{"formula": "InGaZnO4 in a low-density amorphous state at 4.75 g/cm³", "case": "In atom (neighbours O at 2.10, 2.14, 2.27 and 2.44 Å; H at 1.78 Å; nearest metal Ga at 3.27 Å; 1.78 Å from the defect) at an O vacancy holding one H (charge -1; as H on metal; the missing O was bonded to 3 In; nearest metals In at 2.0 Å, In at 2.6 Å, In at 2.9 Å, Zn at 3.1 Å and In at 3.6 Å)", "xc": "DFT (r2SCAN)", "remark": "such values missed their lab check, which had only other elements; a learned potential made the glass; metals trap two of the electrons, and in HSE06 such forms are almost never as stable as charge +1; the sign means little, as η is near 1", "C_Q(¹¹⁵In) [MHz]": 321, "quadrupole asymmetry parameter η": 0.99}